Calculated properties

At the r2SCAN level, Ca₂Pd₅Au₄ (Fmmm, #69) shows a Fermi-level density of states g(E_F) in the presence of SOC of 0.43 per eV per atom.
According to r2SCAN, Rh₂PtSn (P4/mmm, #123) has a Fermi-level density of states g(E_F) in the presence of SOC of 0.77 per eV per atom.
According to r2SCAN, HfFe₄In (F4̄3m, #216) has a Fermi-level density of states g(E_F) in the presence of SOC of 1.00 per eV per atom.
According to r2SCAN, Co₃CuSb₁₂ (R3̄, #148) has a Fermi-level density of states g(E_F) in the presence of SOC of 0.29 per eV per atom.
At the r2SCAN level, Mn₂Sb₃ (R3̄c, #167) shows a Fermi-level density of states g(E_F) in the presence of SOC of 0.41 per eV per atom.
According to r2SCAN, Ba₃Au₂Sn₇ (Cmmm, #65) has a Fermi-level density of states g(E_F) in the presence of SOC of 0.42 per eV per atom.
According to r2SCAN, MnTeSe (F4̄3m, #216) has a Fermi-level density of states g(E_F) in the presence of SOC of 0.22 per eV per atom.
At the r2SCAN+rVV10 level, LaIn₃Te₄ (R3̄m, #166) shows a Fermi-level density of states g(E_F) in the presence of SOC of 0.20 per eV per atom.
At the r2SCAN level, Y10Au3As8O10 (I4) shows a Fermi-level density of states g(E_F) in the presence of SOC of 0.05 per eV per atom.
According to r2SCAN, CaPtAuAl₂ (P4/nmm, #129) has a Fermi-level density of states g(E_F) in the presence of SOC of 0.49 per eV per atom.
At the r2SCAN level, EuIr₂B₂ (Fddd, #70) shows a Fermi-level density of states g(E_F) in the presence of SOC of 0.61 per eV per atom.
At the r2SCAN level, Mg8IrBi2 (C2/m) shows a Fermi-level density of states g(E_F) in the presence of SOC of 0.33 per eV per atom.